Calculated properties

| crystal | space group | theory | formation energy [eV/atom] |
|---|---|---|---|
| monoclinic Br2CdFTl | P2_1/m | rVV10 | -1.4 |